{"compound": "CH3 adsorbed on α-cristobalite SiO2(101) with 2.4 × 10¹⁴ OSiMe3 and 2.4 × 10¹⁴ OH per cm²", "system": "coverage 0.61 per nm², reacted: CH4 (with H from the surface, unbound)", "method": "HSE06-D3//r²SCAN+rVV10", "remark": "not checked against measurements; one of several forms of this termination; other products may be lower", "reactive adsorption energy from the gas (negative if exothermic) [eV]": -0.41}
{"compound": "SiH3(NEt2) adsorbed on bare Si(100), with buckled dimers (p(2×2))", "system": "coverage 0.85 per nm², reacted: split into SiH3 (on Si) and C4H10N (on Si), 1 Si-N bond opened", "method": "HSE06-D3//r²SCAN+rVV10", "remark": "the same calculation in r2SCAN+rVV10 missed its lab check; other products may be lower", "reactive adsorption energy from the gas (negative if exothermic) [eV]": -2.80}
{"compound": "SiHCl3 adsorbed on the hydroxylated (10-10) surface of wurtzite ZnO carrying 3.0 terminal OH, 3.0 bridging OH and 3.0 H2O per nm²", "system": "coverage 0.75 per nm², reacted: split into SiOH2Cl2 (with OH from the surface, unbound) and Cl (on Zn), 1 Si-Cl bond opened", "method": "ωB97M-V//r²SCAN+rVV10", "remark": "not checked against measurements; other products may be lower", "reactive adsorption energy from the gas (negative if exothermic) [eV]": -1.71}
{"compound": "Ga(iPr)3 adsorbed on bare Cu(111)", "system": "coverage 0.67 per nm², reacted: split into GaC6H14 (on Cu) and C3H7 (on Cu), 1 Ga-C bond opened", "method": "r²SCAN+rVV10", "remark": "this method missed its lab check; other products may be lower", "reactive adsorption energy from the gas (negative if exothermic) [eV]": -1.73}
{"compound": "TiCl4 on the bare surface of amorphous Al2O3", "system": "coverage 0.90 per nm², reacted: split into TiCl3 (on Al and O) and Cl (on Al), 1 Ti-Cl bond opened", "method": "r²SCAN+rVV10", "remark": "not checked against measurements; one small patch, and a learned potential made the glass; other products may be lower", "reactive adsorption energy from the gas (negative if exothermic) [eV]": -3.07}
{"compound": "SiCl4 on hydroxyl-covered monoclinic HfO2 (-111) with μ1-OH, bridging OH and H2O densities of 2.3, 2.3 and 2.3 nm⁻², respectively", "system": "coverage 0.76 per nm², reacted: split into SiCl3 (on Hf and O) and Cl (unbound), 1 Si-Cl bond opened", "method": "rev-vdW-DF2//r²SCAN+rVV10", "remark": "not checked against measurements; other products may be lower", "reactive adsorption energy from the gas (negative if exothermic) [eV]": -2.15}